DFT results

Crystal & Symmetry & Case & Functional & Result \\
\hline
La3AuZn2 & - & film with its surfaces parallel to the (110) planes, about 8 Å thick, with Ag for the outermost Au & DFT-PBEsol & density of states N(E) averaged over approximately E_F ± 0.2 eV 1.149 states/eV per atom \\
ScGa4AlN6 & P3m1 & neutral Sc-on-Ga antisite (site 1 of 4), 36-atom cell & DFT-HSE06 & calculated largest eigenvalue gap in the neighborhood of the Fermi level 3.808 eV; calculated energy of the lowest unoccupied state relative to the highest occupied state 3.808 eV \\
V4ZnC2S & P-6m2 & (11-20) surface, 7.5 Å film & r²SCAN+D3(BJ)-ATM & density of states N(E) averaged over approximately E_F ± 0.2 eV 0.730 states/eV per atom \\
NbIr2Rh & P4/mmm & Zr substituting for Nb, 1 in 8 & DFT-r2SCAN & energy of substitution -0.75 eV \\